interstitial Si near the interface of HfO2/SiO2 on Si(001) (2.5 Å into the amorphous HfO2 from interface 2, the first interface of SiO2 with HfO2, bonded to 1 Hf + 3 O at charge +2, bonded to 1 Hf + 3 O at charge 0) was studied in TASK (remark: one site in one model; includes a wider rearrangement of the stack; not converged with the cell's size; the same calculation in HSE06 missed its lab check), where its transition level above valence band of Si (+2/0) equals 0.95 eV.